{"formula": "CdTe (cadmium telluride)", "sg": "No. 216", "case": "in compression along [110], other stresses relaxed", "xc": "DFT-r2SCAN", "relative volume change at 0.8% compressive strain [%]": -0.3, "relative volume change at 2% compressive strain [%]": -0.7, "relative volume change at 4% compressive strain [%]": -1.5, "relative volume change at 6% compressive strain [%]": -2.4, "relative volume change at 8% compressive strain [%]": -3.3, "relative volume change at 10% compressive strain [%]": -4.3}
{"formula": "thermal ALD of TiAl on Al-terminated γ-TiAl(110) from TiCpCl3, then Al(CH3CH(CH2)CH3)3", "case": "doses: 10 Pa for 2 s then 100 Pa for 10 s, with 5 s purges", "xc": "a mean-field microkinetic model on optB88-vdW//rev-vdW-DF2 (worse than guessing on published processes)", "remark": "this model missed its lab check; the model has no sink for the precursor's carbon, so any that stays limits growth; saturation is unsure, as dense layers rebuild the surface; no growth of TiAl, with solid TiC favoured; that may be false, as this functional puts deposition too far uphill; the co-reactant alone keeps depositing its own metal", "net GPC (Al, 200 °C) [atoms/nm²]": 0.00, "net GPC (Ti, 200 °C) [atoms/nm²]": 0.00}
{"formula": "polar orthorhombic zirconia", "case": "Cl interstitial", "xc": "DD-RSH-CAM", "remark": "this charge state isn't settled", "distance between Cl and its nearest neighbor Zr in the -5 charge state [Å]": 2.44}
{"formula": "Al7BN8", "sg": "No. 8", "case": "Co interstitial, an ordered alloy", "xc": "DD-RSH-CAM", "remark": "a lower state may be missing; this method missed its lab check on levels", "ZPL energy for electron capture by the +2 charge state [eV]": 3.90, "reorganisation energy λ for electron capture by a centre of charge +2 [eV]": 1.53, "emission maximum assuming radiative electron capture by a center of charge +2 [eV]": 2.37, "emission bandwidth at 300 K for electron capture by a center of charge +2 [eV]": 0.79}
{"formula": "a-InGaZnO4 with 6.9 surface OH sites per nm²", "case": "band of the bend of OH bonded to Hf and In (the lower in wavenumber of 2 such; one mode per cell) at the reacting site before the step O-H* + O-HfCl3* → (O)2HfCl2* + HCl (earlier: HfCl4 binds at O-H and loses Cl as HCl), 1.2 nm² cell", "xc": "rev-vdW-DF2", "remark": "such values missed their lab check in r2SCAN+rVV10; one small patch, and a learned potential made the glass", "ω_harm [1/cm]": 856}
{"formula": "TiSi", "sg": "Pnma", "case": "dissolved Mg, rich limits set by the pure elements or spontaneous vacancies, ignoring other compounds", "xc": "PBEsol on r2SCAN geometries", "remark": "not checked against measurements", "activation energy for interstitial diffusion at equilibrium under Ti-rich conditions, referenced to the most stable site [eV]": 6.06, "activation energy for interstitial diffusion at equilibrium under Si-rich conditions, referenced to the most stable site [eV]": 6.46}
{"formula": "Ta2AlC", "sg": "No. 194", "case": "F at a vacancy trap on the Al sublattice", "xc": "DFT-r2SCAN", "remark": "not checked against measurements", "log10 of the vacancy concentration per host atom required to trap 50% of the F at 100 °C": -16.4, "log10 of the vacancy concentration per host atom required to trap 50% of the F at 400 °C": -9.5, "log10 of the vacancy concentration per host atom required to trap 50% of the F at 800 °C": -6.3}
{"formula": "Bi_5/ML-MoSe2 (ML = monolayer)", "case": "lowest heaped or upright form", "xc": "r2SCAN+rVV10", "shortest Bi-Bi internuclear distance in the cluster [Å]": 2.97, "d_min(Se_surf) [Å]": 3.43, "net atomic charge summed over the cluster, Bader method [e]": 0.27, "Hirshfeld-partitioned net spin moment on the supported cluster [μB]": 0.8, "cluster–support adhesion energy, E_adh (gas-phase cluster fixed in the adsorbed geometry as reference, positive for binding) [eV]": 0.99}
{"formula": "the reaction SiH4* → SiH3* + H* on Co/Si-terminated CoSi(100) precovered with 4.3 PF3 per nm²", "case": "1.17 nm² cell", "xc": "r2SCAN+rVV10//rev-vdW-DF2", "remark": "not checked against measurements; the slab's lower magnetic state isn't used", "reaction energy relative to isolated adsorbed species, without coadsorbate interactions [eV]": -0.27}
{"formula": "PtF6 adsorbed on silicon-terminated PtSi(011) (lattice axes b < a < c) with a precoverage of 5.7 I per nm²", "case": "1.58 nm² cell", "xc": "optB88-vdW//rev-vdW-DF2", "remark": "the same calculation in rev-vdW-DF2 missed its lab check on clean surfaces; the surface itself rearranges; includes a transfer of charge that depends on the cell, and is probably overstated; an adsorbed state may be short-lived; only a state on top of the layer, and a chemisorbed one may have been missed", "adsorption energy ΔE_ads (exothermic negative) [eV]": -2.88}
{"formula": "interstitial H in amorphous In-Ga-Sn-Zn oxide (In:Ga:Sn:Zn = 2:1:1:2)", "case": "mean over O sites bonded to 1 Ga + 1 Sn + 1 Zn", "xc": "DFT-r2SCAN", "remark": "a learned potential made the glass; not checked against measurements", "relative site energy versus the average O site (q = +1) [eV]": 0.05}
{"formula": "Si_2Ge≡Ge• dangling bond with added F, near the SiO2/relaxed Si0.75Ge0.25(001) interface", "case": "0.9 Å into the Si0.75Ge0.25 from interface 1", "xc": "DFT-HSE06", "remark": "one site in one model; the site was built around H, so may be tight; a lower structure may be missing; not checked against measurements", "fluorine binding energy relative to the interstitial 7.1 Å inside Si0.75Ge0.25, with the Fermi level at the valence band maximum of Si0.75Ge0.25 (positive if bound) [eV]": 1.73, "fluorine binding energy (> 0 if bound) relative to the interstitial 7.1 Å within Si0.75Ge0.25, E_F at mid-gap of Si0.75Ge0.25 [eV]": 2.22, "binding energy (positive if bound) relative to interstitial F 7.1 Å into the Si0.75Ge0.25, Fermi level at the CBM of Si0.75Ge0.25 [eV]": 1.48}
{"formula": "pristine ZrN(100)", "case": "ordered monolayer of the thiol C4H10S (R-SH → RS* + ½ H2, R = butyl), 3.18 molecules per nm², 1 per cell", "xc": "r2SCAN+rVV10 on rev-vdW-DF2 geometries", "remark": "this kind of calculation missed its lab check; such changes were mostly too negative", "work function change upon coating [eV]": 0.91}
{"formula": "reaction MoCp(CO)2(NO)* → Mo(cyclo[CCHCHCHCH])(CO)2(NO)* + H* on Mo(321) precovered with 10.8 NH per nm²", "case": "1.67 nm² cell", "xc": "rev-vdW-DF2", "remark": "the barrier may be far too high, as the path may not begin at the reactant's lowest pose", "d(C–H) at the transition state for the bond being cleaved [Å]": 1.33, "imaginary frequency of the transition state (magnitude, rigid slab) [1/cm]": 783, "net adsorbate charge at the transition state from Bader analysis [e]": -1.55, "ZPE correction to E_a,fwd [eV]": -0.17}
{"formula": "ordered Hf0.5Zr0.5O2", "sg": "No. 7", "case": "F-La pair (F_O–La_Hf), polar orthorhombic phase, Hf and Zr in alternate (001) planes, charge -1, spin 1/2, on the O site with 1 Hf and 2 Zr at a mean 2.11 Å, about C1 symmetry, nucleus: F with 2 Zr at 2.16 to 2.19 Å and 1 La at 2.44 Å, part of the defect, 2.16 Å from the atom with the most spin", "xc": "DFT-HSE06", "remark": "in a test radical the isotropic part was over 25% off the all-electron value", "smallest-magnitude ¹⁹F HFC tensor principal component [MHz]": -8.66, "principal value of A(¹⁹F) with the second-largest magnitude [MHz]": -10.5, "largest-magnitude ¹⁹F HFC tensor principal component [MHz]": 11.2, "core contribution to the ¹⁹F Fermi-contact hyperfine coupling [MHz]": -1.71}
{"formula": "clean Cu2O(111) surface", "case": "Si atom (in Cl4Si2; bonded to 2 Cl and Si, and to O of the surface; one of 2 alike) of reacted Si2Cl6 (split into Cl4Si2 (on Cu and O) and 2 × Cl (on Cu)), coverage 0.81 per nm²", "xc": "HSE06 ΔSCF on r2SCAN+rVV10 geometries", "remark": "not checked against measurements; another termination may be more stable; the surface is metastable, as it has a lower form; other products may be lower; less sure, as electrons probably drifted into a level that the hole pulls down", "ΔBE(Si 2p3/2) vs. Si bonded to 3 Cl and Si in Si2Cl6(g) [eV]": -2.01}
{"formula": "interstitial oxygen near the interface between amorphous Al2O3 and the underlying amorphous InGaZn4O7", "case": "4.4 Å into the amorphous Al2O3 from interface 1, bonded to 3 Al at charge +2, bonded to 4 Al at charge -2", "xc": "TASK", "remark": "one site in one model; a metastable level in HSE06; the glass itself may hold the carrier; the same calculation in HSE06 missed its lab check", "Fermi level above the amorphous InGaZn4O7 VBM at which charge states -1 and -2 have equal formation energy [eV]": 0.09}
{"formula": "amorphous In-Ga-Zn oxide (In:Ga:Zn = 5:1:3)", "case": "O atom (neighbours Ga at 1.84 Å (which has 4 O), Zn at 1.94 Å (4 O), Zn at 2.20 Å (5 O), Zn at 2.40 Å (5 O); 3.26 Å from the defect) at an O vacancy (charge +2; the missing O was bonded to 2 In and 2 Zn; nearest metals Zn at 2.4 Å, In at 2.6 Å, Zn at 2.6 Å, In at 2.7 Å and In at 3.3 Å), 1 eV broadening, energy scale calibrated to ZnO's measured peak", "xc": "LAK with a full core hole on r2SCAN geometries", "remark": "not checked against measurements; a learned potential made the glass; includes a lasting rearrangement of the glass", "O K-edge σ_abs at peak 1 of 2 [Mb]": 0.97, "cross section at the 2nd of 2 maxima in the O K-edge NEXAFS [Mb]": 0.81}
{"formula": "hydroxyl-covered monoclinic HfO2(-111) with OH densities of 2.3 nm⁻² (terminal) and 2.3 nm⁻² (bridging)", "case": "surface Hf atom (bonded to 6 O, and to I of the adsorbate; 1.8 Å below the adsorbate-free surface's top heavy atom; one of 2 alike) beside intact adsorbed SiI4, coverage 0.76 per nm²", "xc": "PBEsol ΔSCF on r2SCAN+rVV10 geometries", "remark": "its lab check passed, but had no case like this; partly dissociated, with a bond stretched by over 18%; at best metastable, as a reacted form is lower; less sure for a transition metal in a compound", "Hf 4f7/2 BE shift from the substrate signal [eV]": 0.05}
{"formula": "bare β-Si3N4(0001)", "case": "O atom (bonded to N, and to Si of the surface) of intact adsorbed N2O, coverage 0.67 per nm²", "xc": "r2SCAN on r2SCAN+rVV10 geometries", "remark": "the surface is metastable, as it has a lower form; less sure, as electrons probably drifted into a level that the hole pulls down", "Bader atomic charge q(O) in the core-hole final state, hole charge counted [e]": -0.54, "change in adsorbate Bader electron population from the ground state to the core-hole state (overestimates electron transfer)": 0.43}
{"formula": "4H-silicon carbide", "case": "Mg-S pair (Mg_Si–S_C), 4H polytype, charge +1, spin 1/2, on the quasi-cubic site of C and the quasi-cubic site of Si, about C1 symmetry, nucleus: Mg with 4 C at 2.02 to 2.57 Å and 1 S at 2.36 Å, part of the defect, 2.1 Å from the atom with the most spin", "xc": "PBEsol on HSE06 geometries", "remark": "rough, as it's sensitive to the k-mesh; the isotropic part lacks core polarization", "²⁵Mg Fermi contact term a_iso [MHz]": 2.88, "²⁵Mg axial hyperfine parameter b (A∥ = a + 2b) [MHz]": -3.08}
{"formula": "interstitially incorporated Co in amorphous Zn2SiO4", "case": "charge +2, mean over cells", "xc": "DFT-r2SCAN", "remark": "a learned potential made the glass", "Bader charge of Co in the initial state of the migration [e]": 1.38, "net spin moment at the initial site of the migration path [μB]": 3, "Co nearest-neighbor distance before migration [Å]": 1.97, "strain energy of the amorphous host at the initial state of the hop [eV]": 3.17}
{"formula": "AlMe2Cl adsorbed on fluorinated rutile SnO2(110), with 4.7 terminal F and 4.7 bridging F per nm²", "case": "coverage 0.78 per nm², reacted: its Al on 2 F, rearranged, and in the adsorbate 1 Al-C bond opened and 1 C-C bond formed", "xc": "r2SCAN+rVV10", "remark": "not checked against measurements; electrons probably enter the slab's conduction band, so it's sensitive to the cell and method; depends on the slab's thickness", "reactive adsorption energy (against half a free [AlMe2Cl]2 molecule) [eV]": -2.43}
{"formula": "wurtzite aluminum nitride", "case": "Si-Zn pair (Si_Al–Zn_Al), in its lowest form at each charge", "xc": "DD-r2SCAN", "remark": "not checked against measurements", "relaxation volume ΔV_rel of the +1 charge state, Fermi energy at the valence band edge [Å3]": 0.6, "relaxation volume at charge +1, Fermi level at the bottom of the conduction band [Å3]": 7.7, "formation energy shift per percent of tensile biaxial (001) strain, q = +1, at E_F = E_V [meV/%]": 47, "lowest slope of formation energy vs. tensile strain among defect orientations, uniaxial stress along [100], charge +1, Fermi level at the valence band maximum [meV/%]": 11, "maximum strain derivative of the defect formation energy over orientations, uniaxial tension along [100], charge state +1, Fermi level at the VBM [meV/%]": 21}